Simulation summary

AgNCO in P2$_{1}$/m, Se replacing N ($\mathrm{Se_{N}}$), 1 out of 12 by HSE06+D3(BJ) => calculated maximum gap around the Fermi energy 2.557 eV, calculated gap between the highest occupied and lowest unoccupied levels 1.340 eV, net spin magnetisation per cell 1 Bohr magnetons, largest local spin magnetic moment μ$_{spin}$ 0.200 Bohr magnetons
Ti2PdCu2Zn2 in R-3m, (10-11) surface, 10.8 Å film by HSE06 => calculated bandgap 0.00 eV
Gd$_{5}$Sb$_{3}$ (gadolinium antimonide) in P6$_{3}$/mcm, neutral Sb interstitial ($\mathrm{Sb_{i}}$), Gd-rich case, periodic cell with 32 atoms by MACE-MPA-0 (machine-learned potential) => formation enthalpy 1.00 eV
LaScBi2O6 in R3, point defect Sn_Bi (site 2 of 2), 1 out of 6 by r2SCAN => average distance from the dopant site to its 6 nearest neighbors 2.093 Å, ΔV/V (per-atom volumes) -4.178 %
Cu$_{8}$Ge (copper germanide) in I4/mmm by LDA (remark: doubtful: it includes the strain energy of another functional's geometry) => enthalpy of formation 0.00 eV per atom
intermetallic BaCaIrZn$_{6}$ in P3m1 by PBEsol => enthalpy of formation -0.18 eV per atom
SnS in P4/nmm, (100) surface, 10.4 Å film by PBEsol => calculated bandgap 0.46 eV [experiment: bulk SnS (orthorhombic, Pnma): band gap = 1.1 eV (approximate)]
MgGa$_{2}$O$_{4}$ (magnesium gallium oxide) in R3m by PBEsol => V/N 10.3 Å3/atom
PbSn$_{3}$S$_{4}$ (lead tin sulfide) in Pm by r2SCANh => calculated bandgap 0.99 eV
SrFeB (strontium iron boride) in P4/nmm, (100) face, 3.7 Å thin film by HSEsol (remark: doubtful: it includes the strain energy of another functional's geometry) => surface energy per unit area 1.32 J m⁻²
Mg$_{2}$CdSn$_{3}$O$_{6}$ (magnesium cadmium tin oxide) in Cm by r2SCAN+D3(BJ) => lattice constant a 14.32 Å, b-axis length 5.403 Å, unit-cell edge length c 5.427 Å
Ca$_{2}$Ir$_{4}$ZnSi$_{3}$ (calcium iridium zinc silicide) in P$\bar{4}$m2, Al replacing Si ($\mathrm{Al_{Si}}$) (4-fold site), 1 out of 9 by LDA (remark: doubtful: it includes the strain energy of another functional's geometry) => substitutional energy 0.05 eV
InAlPSb in R3m, (11-20) surface, 10.5 Å film by LDA => calculated direct gap E$_{g}$,dir 0.829 eV
Sc14Hf14Ir19Pd2 in P1, close pair by PBEsol => DOS near E$_{F}$ (about ±0.4 eV) 0.454 states/eV per atom
NbRbOBr$_{4}$ in C2, Sr replacing Rb ($\mathrm{Sr_{Rb}}$), 1 out of 4 by rVV10 => substitutional energy -1.52 eV
SrPt$_{3}$P (strontium platinum phosphide) in Pm by r2SCAN => DOS near E$_{F}$ (about ±0.4 eV) 0.479 states/eV per atom
intermetallic TaRuPd$_{2}$ in P4/mmm, Ni replacing Ru ($\mathrm{Ni_{Ru}}$), 1 out of 8 by optPBE-vdW => DOS near E$_{F}$ (about ±0.4 eV) 0.580 states/eV per atom
L12 Cu$_{3}$Pt, Cr replacing Cu ($\mathrm{Cr_{Cu}}$), 1 out of 24 by r2SCAN+rVV10 => DOS near E$_{F}$ (about ±0.4 eV) 0.433 states/eV per atom, electron spin polarization in an energy window around E$_{F}$ 14.29 %, net spin magnetisation per cell 3.579 Bohr magnetons, largest local spin magnetic moment μ$_{spin}$ 3.274 Bohr magnetons
InLiSi$_{2}$O$_{6}$ in C2/c, (001) face, 7.6 Å thin film by vdW-DF (remark: doubtful: it includes the strain energy of another functional's geometry) => surface energy per unit area 1.45 J m⁻²
intermetallic Ag$_{14}$MnAu in P$\bar{1}$ by PBEsol => DOS near E$_{F}$ (about ±0.4 eV) 0.312 states/eV per atom, electron spin polarization in an energy window around E$_{F}$ -16.20 %, largest local spin magnetic moment μ$_{spin}$ 4.119 Bohr magnetons, enthalpy of mixing ΔH$_{mix}$ from the C2/m end members Ag$_{7}$Au and Ag$_{7}$Mn -7.921 meV/atom
wurtzite ZnSe in P63mc, Ta substituting for Zn, 4.17% Ta by r2SCAN (remark: doubtful: the moment doesn't fit the electron count, so bands are partly filled on this k-mesh) => calculated maximum gap around the Fermi energy 1.375 eV, calculated gap between the highest occupied and lowest unoccupied levels 0.000 eV [experiment: undoped ZnSe (wurtzite, P63mc): band gap = 2.8 eV (0 K, direct)]
TaS$_{2}$H in R3m by LDA (VWN) => calculated direct gap E$_{g}$,dir 2.091 eV
Zn4Se3Te in Pmm2, I substituting for Te, 1 in 4 by r2SCAN+D3(BJ) => lattice constant a 4.241 Å, b-axis length 8.385 Å, unit-cell edge length c 5.286 Å, average distance from the dopant site to its 4 nearest neighbors 2.827 Å, ΔV/V (per-atom volumes) -0.419 %
MnCd$_{4}$Se$_{4}$Te in I$\bar{4}$, neutral Te on the Se site ($\mathrm{Te_{Se}}$), cell size N$_{atoms}$ = 30 by HSE06 => average outward displacement of the defect's nearest neighbors 0.139 Å, displacement d$_{max}$ of the most displaced host atom 0.178 Å
intermetallic FeCo$_{5}$Al$_{6}$ in Cmmm, (010) face, 18.0 Å thin film by r2SCAN => mean nearest-neighbour distance 2.426 Å, film thickness measured between the outermost atomic centers 16.09 Å, shortest interatomic distance 2.388 Å
ZrPS in C2/m, Se substituting for S, 1 in 10 by r2SCAN => DOS near E$_{F}$ (about ±0.4 eV) 0.167 states/eV per atom
intermetallic Sc$_{3}$Zn$_{2}$In in P4/mmm by r2SCAN => V/N 19.7 Å3/atom
Rb2TiF5 in Immm, (010) surface, 15.8 Å film by PBEsol => DOS near E$_{F}$ (about ±0.2 eV) 0.405 states/eV per atom, electron spin polarization in an energy window around E$_{F}$ 94.64 %, largest local spin magnetic moment μ$_{spin}$ 0.792 Bohr magnetons
L12 Ru$_{3}$Nb in Pm$\bar{3}$m, Sc replacing Ru ($\mathrm{Sc_{Ru}}$), 1 out of 24 by r2SCAN+rVV10 => DOS near E$_{F}$ (about ±0.4 eV) 1.041 states/eV per atom
Al$_{2}$Ga$_{5}$As$_{2}$Sb$_{5}$ in P1, Bi replacing Sb ($\mathrm{Bi_{Sb}}$) (site 1 of 5), 1 out of 10 by r2SCAN => lattice constant a 4.270 Å, b-axis length 6.005 Å, unit-cell edge length c 15.39 Å, average distance from the dopant site to its 4 nearest neighbors 2.708 Å, ΔV/V (per-atom volumes) 0.715 %
In$_{2}$Sb$_{2}$TeS$_{5}$ in Cm by r2SCAN+D3(BJ)-ATM => enthalpy of mixing ΔH$_{mix}$ from the P3m1 end members InSbS$_{3}$ and InSbTe$_{3}$ 50.6 meV/atom
Pb$_{2}$ZrTiO$_{6}$ (lead zirconium titanium oxide) in Cm, neutral O vacancy ($\mathrm{V_{O}}$) (next to 1 Pb, 1 Ti and 1 Zr), cell size N$_{atoms}$ = 40 by r2SCAN => calculated gap between the highest occupied and lowest unoccupied levels 1.399 eV